First-principles data

At the r2SCAN level, VBi<sub>2</sub>KO<sub>6</sub> (R3, No. 146) shows a net magnetization of 0.00 μ_B/atom.
At the PBEsol level, Zn<sub>8</sub>BN (P3m1, No. 156) shows a net magnetization of 0.00 μ_B/atom.
According to r²SCAN+rVV10, ScKTe<sub>2</sub> (R3m, No. 160) has a net magnetization of 0.00 μ_B/atom.
According to PBEsol, Na3CaHg2 (P6/mmm) has a net magnetization of 0.00 μ_B/atom.
At the r²SCAN+rVV10 level, Cs<sub>3</sub>OCl (P6<sub>3</sub>/mmc, No. 194) shows a net magnetization of 0.00 μ_B/atom.
At the r²SCAN+D4 level, BiTeO<sub>3</sub>F (P2<sub>1</sub>/c, No. 14) shows a net magnetization of 0.00 μ_B/atom.
According to r²SCAN+rVV10, zirconium(II) bromide (P6<sub>3</sub>/mmc, No. 194) has a net magnetization of 0.00 μ_B/atom.
According to r2SCAN, NiTi<sub>4</sub>H<sub>5</sub> (I-4m2, No. 119) has a net magnetization of 0.00 μ_B/atom.
According to r²SCAN+rVV10, Mg<sub>2</sub>BaLi<sub>2</sub>Ge<sub>2</sub> (R-3m, No. 166) has a net magnetization of 0.00 μ_B/atom.
At the r²SCAN+rVV10 level, dihydrogen monoxide (I4<sub>1</sub>/amd, No. 141) shows a net magnetization of 0.00 μ_B/atom.
At the r2SCAN level, PtSeS (P3m1, No. 156) shows a net magnetization of 0.00 μ_B/atom.
According to PBEsol, BiAgK<sub>2</sub> (Cmcm, No. 63) has a net magnetization of 0.00 μ_B/atom.
According to r2SCAN, Zn<sub>3</sub>Pt<sub>2</sub>Ca (P6/mmm, No. 191) has a net magnetization of 0.00 μ_B/atom.
According to r2SCAN, InBi<sub>2</sub>S<sub>4</sub> (R-3m, No. 166) has a net magnetization of 0.00 μ_B/atom.
At the r2SCAN level, InAg<sub>2</sub>Mg (Fm-3m, No. 225) shows a net magnetization of 0.00 μ_B/atom.
According to r2SCAN, Al<sub>5</sub>Li (Cmmm, No. 65) has a net magnetization of 0.00 μ_B/atom.
According to r²SCAN+rVV10, In5Sb (Cmmm) has a net magnetization of 0.00 μ_B/atom.
At the PBEsol level, CoMoP (P4/nmm, No. 129) shows a net magnetization of 0.00 μ_B/atom.
At the PBE level, TiMo (Fd-3m) shows a net magnetization of 0.00 μ_B/atom.
According to r²SCAN+rVV10, KI<sub>2</sub>O<sub>5</sub>F (Pc, No. 7) has a net magnetization of 0.00 μ_B/atom.
According to r2SCAN, Nb<sub>3</sub>NaB<sub>8</sub> (P6/mmm, No. 191) has a net magnetization of 0.00 μ_B/atom.
According to r2SCAN, scandium metaphosphate (R32, No. 155) has a net magnetization of 0.00 μ_B/atom.
At the r²SCAN+rVV10 level, BaCsAs (F-43m, No. 216) shows a net magnetization of 0.00 μ_B/atom.
According to r²SCAN+rVV10, MgZnSbN3 (P21) has a net magnetization of 0.00 μ_B/atom.